{"formula": "a Si dangling bond (backed by two N and one O) near the interface of Si2N2O on Si(001)", "case": "3.4 Å into the amorphous Si2N2O from interface 2, total charge 0, reaction: Si-H + HF → Si-F + H2", "xc": "DFT-r2SCAN", "remark": "one path at one site in one model; the reactants have a lower arrangement; not checked against measurements", "initial-state energy relative to the isolated neutral passivated site and gas-phase HF [eV]": 0.07}
{"formula": "Si dangling bond back-bonded to three N atoms near the interface of Si3N4 on the polar faces of GaN", "case": "1.0 Å into the amorphous Si3N4 from interface 2, the N face, (000-1), of GaN against Si3N4, total charge 0, reaction: Si-H + HF → Si-F + H2", "xc": "HISS", "remark": "one path at one site in one model; not checked against measurements", "initial-state energy relative to the isolated neutral passivated site and gas-phase HF [eV]": -0.38, "transition-state energy relative to the isolated neutral passivated site and gas-phase HF [eV]": 1.77, "final-state energy relative to the isolated neutral passivated site and gas-phase HF [eV]": -0.23, "ΔE(∞), reactants and products each at infinite separation [eV]": -1.32}
{"formula": "a Si dangling bond (backed by two Si and one O) near the interface of SiO2 on Si(001)", "case": "1.2 Å into the Si from interface 1, total charge 0, reaction: Si-H + HF → Si-F + H2", "xc": "HISS", "remark": "one path at one site in one model; the reactants have a lower arrangement; not checked against measurements", "initial-state energy relative to the isolated neutral passivated site and gas-phase HF [eV]": 0.11}
{"formula": "O3≡Si• dangling bond near the SiO2/Si0.75Ge0.25(001) interface, with the Si0.75Ge0.25 pseudomorphically strained to Si", "case": "3.6 Å into the amorphous SiO2 from interface 2, total charge 0, reaction: Si-H + HF → Si-F + H2", "xc": "HISS", "remark": "one path at one site in one model; not checked against measurements", "initial-state energy relative to the isolated neutral passivated site and gas-phase HF [eV]": -0.36, "transition-state energy relative to the isolated neutral passivated site and gas-phase HF [eV]": 1.51, "ΔE(∞), reactants and products each at infinite separation [eV]": -1.36}